Computed values

OH-terminated α-cristobalite SiO2(101) with 4.9 single Si-OH groups per nm², band of the O-H stretch of weakly hydrogen-bonded OH bonded to Si (4 modes per cell) at the reacting site after the step O-H* + MoOCl4 → O-MoOCl3* + HCl, 1.6 nm² cell | rev-vdW-DF2 (remark: the product may have lower forms) | d_avg of the bonds involved in the stretching mode: 0.975 Å
β-Si3N4(0001) with 6.0 NH2 and 6.0 NH per nm², band of the symmetric Ru-C stretch of CH bonded to two C and Ru (mixed with the skeletal bend at Ru bonded to five C and N; one mode per cell) at the reacting site after the step N-H* + Ru(EtCp)(dmpd) → N-Ru(EtCp)* + Hdmpd (dmpd = 2,4-dimethylpentadienyl), 1.5 nm² cell | rev-vdW-DF2 (remark: the product may have lower forms) | d_avg of the bonds involved in the stretching mode: 2.161 Å
Si(100)-(2×1), with one H on each dimer atom, band of the symmetric C-H stretch of CH3 bonded to O (one mode per cell) at the reacting site after the step Si-H* + Hf(MeCp)2Me(OMe) → Si-Hf(MeCp)2(OMe)* + CH4, 1.2 nm² cell | GGA-PBEsol (remark: the product may have lower forms) | d_avg of the bonds involved in the stretching mode: 1.110 Å
amorphous InGaZnO4 slab bearing 6.9 OH per square nanometer of surface, band of the O-H stretch of hydrogen-bonded OH bonded to Si (one mode per cell) at the reacting site after the step O-SiH3* + H2O → O-SiH2(OH)* + H2 (earlier: SiH3(NiPr2) binds at O-H and loses NiPr2 as HNiPr2), 1.2 nm² cell | GGA-PBEsol (remark: one small patch, and a learned potential made the glass; the product may have lower forms) | d_avg of the bonds involved in the stretching mode: 1.027 Å
Ru(0001) with 0.25 ML of O in hcp hollows, (2×2), band of the C-H stretch of CH3 bonded to N (the 3rd highest in wavenumber of 4 such; one mode per cell) at the reacting site after the step Hf(NMe2)4 → Hf(NMe2)3* + NMe2*, 1.0 nm² cell | r2SCAN+rVV10 (remark: the product may have lower forms) | d_avg of the bonds involved in the stretching mode: 1.111 Å | bond-parallel Cartesian force constant k∥ between the two bonded atoms: 24.7 eV/Å²